Simulation summary

Mo2N(001) contact on orthorhombic SrZrO3(010)
functional: r2SCAN+rVV10 with HSE06 band edges
remark: this method failed a lab check: a barrier's change between two metals on one substrate
electron injection barrier: 1.43 eV
hole injection barrier: 3.87 eV

I41md TaAs(101) on F-43m BAs(111)B, fit 3
functional: r2SCAN+rVV10 with HSE06 band edges
remark: this method failed a lab check: a barrier's change between two metals on one substrate
electron injection barrier: 1.10 eV
hole injection barrier: 0.650 eV

FeAl3Si2(001) contact on BaZrO3(100)
functional: r2SCAN+rVV10 with HSE06 band edges
remark: this method failed a lab check: a barrier's change between two metals on one substrate
electron injection barrier: 0.297 eV
hole injection barrier: 4.38 eV

Fddd TiSi2(111) on Pnma MoO3(100)
functional: r2SCAN+rVV10 with HSE06 band edges
remark: this method failed a lab check: a barrier's change between two metals on one substrate
electron injection barrier: 0.207 eV
hole injection barrier: 3.00 eV

CuPd(110) on LaScO3(100) (orthorhombic perovskite structure)
functional: r2SCAN+rVV10 with HSE06 band edges
electron injection barrier: 2.91 eV

Ir(001) on Ca-ended CaZrO3(010) (orthorhombic perovskite structure)
functional: r2SCAN+rVV10 with HSE06 band edges
electron injection barrier: 2.36 eV

TiSi2(010) [Cmcm] contact on ScBO3(10-14)
functional: r2SCAN+rVV10 with HSE06 band edges
remark: this method failed a lab check: a barrier's change between two metals on one substrate
electron injection barrier: 1.50 eV
hole injection barrier: 4.81 eV

Bi(0001) contact on InF3(01-12)
functional: r2SCAN+rVV10 with HSE06 band edges
remark: this method failed a lab check: a barrier's change between two metals on one substrate
electron injection barrier: 0.416 eV
hole injection barrier: 6.02 eV

CdSe(0001) with a CaSi overlayer
functional: r2SCAN with HSE06 band edges
remark: this method failed a lab check: a barrier's change between two contacts on one III–V crystal; this method failed a lab check: a barrier's change between two nitrides or other such compounds on Si or Ge
electron injection barrier: -1.42 eV
hole injection barrier: 2.83 eV

Ti3C2Cl2–ML WSi2N4 interface
functional: r2SCAN+rVV10 with HSE06 band edges
remark: this method failed a lab check: a barrier's change between two contacts, against spectra
electron injection barrier: 1.88 eV
hole injection barrier: 0.818 eV

Pm-3m TiRu(110) on Pm-3m BaSnO3(100)
functional: r2SCAN+rVV10 with HSE06 band edges
remark: this method failed a lab check: a barrier's change between two metals on one substrate
electron injection barrier: -0.118 eV
hole injection barrier: 2.70 eV

Al(110) contact on La2O2S(0001), lattice match 3
functional: r2SCAN+rVV10 with HSE06 band edges
remark: this method failed a lab check: a barrier's change between two metals on one substrate
electron injection barrier: 0.790 eV
hole injection barrier: 3.29 eV

Pm-3m SrTl(100) on Pm-3m SrTiO3(100), fit 3
functional: r2SCAN+rVV10 with HSE06 band edges
remark: this method failed a lab check: a barrier's change between two metals on one substrate
electron injection barrier: 0.0925 eV
hole injection barrier: 3.24 eV

I41md TaAs(101) on F-43m GaSb(110)
functional: r2SCAN+rVV10 with HSE06 band edges
remark: this method failed a lab check: a barrier's change between two metals on one substrate
electron injection barrier: 0.229 eV
hole injection barrier: 0.386 eV

Pm-3m YZn(100) on Fm-3m LiCl(100)
functional: r2SCAN+rVV10 with HSE06 band edges
remark: this method failed a lab check: a barrier's change between two metals on one substrate
electron injection barrier: 2.23 eV
hole injection barrier: 5.66 eV

HfSiS(001) contact on LaSF(001)
functional: r2SCAN+rVV10 with HSE06 band edges
remark: this method failed a lab check: a barrier's change between two metals on one substrate
electron injection barrier: 0.267 eV
hole injection barrier: 2.09 eV

TaC(100)–ML antimonene interface
functional: r2SCAN+rVV10 with HSE06 band edges
remark: this method failed a lab check: a barrier's change between two contacts, against spectra
electron injection barrier: 0.528 eV
hole injection barrier: 0.942 eV

HoRh(110) contact on 4H SiC(10-10)
functional: r2SCAN+rVV10 with HSE06 band edges
remark: this method failed a lab check: a barrier's change between two metals on one substrate; 4f levels left out
electron injection barrier: 1.69 eV
hole injection barrier: 1.45 eV

Ni(100) contact on t-ZrO2(001)
functional: r2SCAN+rVV10 with HSE06 band edges
remark: this method failed a lab check: a barrier's change between two metals on one substrate
electron injection barrier: 1.26 eV
hole injection barrier: 4.43 eV
experimental value: Ni on ZrO2: Schottky barrier for holes = 3.76 eV (single crystal, (001) face, yttria-stabilised substrate, 0.5 monolayer Al at interface, XPS); Ni on ZrO2 (cubic): Schottky barrier for electrons = 2.04 eV (single crystal, (001) face, yttria-stabilised, about 0.5 monolayer Al at interface, from gap 5.80 eV minus hole barrier, XPS)

Si(111) with a Sc5Si3 overlayer
functional: r2SCAN with HSE06 band edges
electron injection barrier: 0.167 eV
hole injection barrier: 0.952 eV

CoB(110) contact on SrSnO3(010), lattice match 4
functional: r2SCAN+rVV10 with HSE06 band edges
remark: this method failed a lab check: a barrier's change between two metals on one substrate
electron injection barrier: 0.518 eV
hole injection barrier: 3.06 eV

HoRh(100) contact on tetragonal GeO2(100)
functional: r2SCAN+rVV10 with HSE06 band edges
remark: this method failed a lab check: a barrier's change between two metals on one substrate; 4f levels left out
electron injection barrier: -0.198 eV
hole injection barrier: 3.95 eV

Pm-3m SrMg(100) on P63mc BeO(10-10)
functional: r2SCAN+rVV10 with HSE06 band edges
remark: this method failed a lab check: a barrier's change between two metals on one substrate
electron injection barrier: 3.77 eV
hole injection barrier: 5.82 eV

ScPt(110) contact on InOF(011)
functional: r2SCAN+rVV10 with HSE06 band edges
remark: this method failed a lab check: a barrier's change between two metals on one substrate
electron injection barrier: -0.239 eV
hole injection barrier: 3.38 eV

In(001) contact on ZnIn2Se4(100)
functional: r2SCAN+rVV10 with HSE06 band edges
remark: this method failed a lab check: a barrier's change between two metals on one substrate
electron injection barrier: 0.179 eV
hole injection barrier: 1.64 eV

Ni(111) in contact with MgTiO3(10−14)
functional: r2SCAN+rVV10 with HSE06 band edges
electron injection barrier: 1.24 eV

P63/mmc Tm(0001) on Fm-3m MgO(100)
functional: r2SCAN+rVV10 with HSE06 band edges
remark: this method failed a lab check: a barrier's change between two metals on one substrate; 4f levels left out
electron injection barrier: 1.83 eV
hole injection barrier: 4.86 eV

NbSb2(001) contact on cubic ZnS(100), lattice match 2
functional: r2SCAN+rVV10 with HSE06 band edges
remark: this method failed a lab check: a barrier's change between two metals on one substrate
electron injection barrier: 1.88 eV
hole injection barrier: 1.53 eV

α-W(110) contact on AlGaN2(110) [wurtzite (10-10)], lattice match 3
functional: r2SCAN+rVV10 with HSE06 band edges
remark: this method failed a lab check: a barrier's change between two metals on one substrate
electron injection barrier: 1.70 eV
hole injection barrier: 2.69 eV

Rh(001) in contact with Pb-terminated PbTiO3(100)
functional: r2SCAN+rVV10 with HSE06 band edges
electron injection barrier: 1.45 eV

InP(110) with a Re overlayer
functional: r2SCAN with HSE06 band edges
remark: this method failed a lab check: a barrier's change between two contacts on one III–V crystal; this method failed a lab check: a barrier's change between two nitrides or other such compounds on Si or Ge
electron injection barrier: 0.214 eV
hole injection barrier: 1.12 eV

BAs(110) with a Re overlayer
functional: r2SCAN with HSE06 band edges
remark: this method failed a lab check: a barrier's change between two contacts on one III–V crystal; this method failed a lab check: a barrier's change between two nitrides or other such compounds on Si or Ge
electron injection barrier: 1.27 eV
hole injection barrier: 0.491 eV